Task: estimate the B3LYP-D4/C-PCM result for the second intermediate in the aqueous cleavage of the In-O bond of In(OH)2(H2O)-OGa(OH)2(H2O) (a cluster model of an oxide of In, Ga, Zn or Sn, such as IGZO or ITO) by H2O2 (keeping its O-O bond) (3 further explicit waters, etchant at 1 mol/L, a path on which the metal first binds the new group; at this point: with the bond whole and a new group other than water on the metal).
Answer: In(central)–O(leaving) bond length 2.204 Å

Task: estimate the PBE0-D3(BJ) result for gaseous In(OtBu).
Answer: R(In-O), central atom-ligand 2.012 Å, intrinsic atomic orbital partial charge on the central indium 0.49 e and Bader partial charge on the In centre 0.70 e

Task: estimate the B3LYP-D4/C-PCM result for In(OH)2(H2O)-OSi(OH)3 in an aqueous medium (dash indicates the target bond, before onset of attack).
Answer: In(central)–O(leaving) bond length 2.059 Å

Task: estimate the B3LYP-D4/C-PCM result for the fourth transition state in the aqueous cleavage of the In-O bond of [In(OH)3-OSi(OH)3]⁻ (a cluster model of a silicate of In) by HF2⁻ (3 further explicit waters, etchant at 1 mol/L, a path on which the metal first binds the new group; at this point: In-O breaks) (remark: continuum solvation is poor at so high a charge).
Answer: In(central)–O(leaving) bond length 3.030 Å and magnitude of the imaginary vibrational frequency 44 cm^-1

Q: What does B3LYP-D4/C-PCM give for the transition state in the aqueous cleavage of the In-O bond of In(OH)2(H2O)-OIn(OH)2(H2O) (a cluster model of In2O3) by water (3 further explicit waters, in pure water, hydrolysis; at this point: In-O breaks)?
A: The In(central)–O(leaving) bond length is 2.981 Å and the magnitude of the imaginary vibrational frequency is 107 cm^-1.

Q: What does B3LYP-D4/C-PCM give for the first intermediate in the aqueous cleavage of the In-O bond of [In(OH)3-OSi(OH)3]⁻ (a cluster model of a silicate of In) by H2O2 (keeping its O-O bond) (3 further explicit waters, etchant at 1 mol/L, a path on which the metal first binds the new group; at this point: with the bond whole and a new group other than water on the metal)?
A: The In(central)–O(leaving) bond length is 2.106 Å.

Task: estimate the ωB97X-D3(BJ) result for gaseous In(O)H (name: hydridooxoindium).
Answer: interatomic distance d(In-O) 1.814 Å, interatomic distance d(In-H) 1.656 Å and angle between the In–H and In–O bonds 180 °

Q: What does B3LYP-D4/C-PCM give for the second transition state in the aqueous cleavage of the In-O bond of [In(OH)3-OSi(OH)3]⁻ (a cluster model of a silicate of In) by HF with H3O⁺ (3 further explicit waters, etchant at 1 mol/L, its parts already together, a path on which the metal first binds the new group; at this point: 2 H transfers)?
A: The In(central)–O(leaving) bond length is 2.245 Å and the magnitude of the imaginary vibrational frequency is 887 cm^-1.

Q: What does ωB97X-D3(BJ) give for gaseous In(dmae)⁺ (doublet, cation of: (2-dimethylaminoethoxo)indium)?
A: The interatomic distance d(In-O) is 1.994 Å, the interatomic distance d(In-N) is 2.298 Å and the angle between the In–N and In–O bonds is 84 °.

Task: estimate the ωB97X-D3(BJ) result for gaseous InOCl (name: chlorooxoindium).
Answer: interatomic distance d(In-O) 1.821 Å, interatomic distance d(In-Cl) 2.254 Å and angle between the In–Cl and In–O bonds 180 °

Q: What does PBE0-D3(BJ) give for gaseous In(OiPr)?
A: The R(In-O), central atom-ligand is 2.012 Å, the intrinsic atomic orbital partial charge on the central indium is 0.49 e and the Bader partial charge on the In centre is 0.70 e.